We ran GGA-PBEsol on ordered In$_{0.5}$Ga$_{0.5}$P (P3m1) and found that its V/N is 22.7 Å³/atom.
When Ba$_2$InO$_3$Br (P4/nmm) (+2% biaxial strain in the (001) plane, other dimensions held) is calculated with r2SCAN+D3(BJ), the strain energy per atom is 9.052 meV/atom and the mean biaxial stress (tension positive) is 3.455 GPa.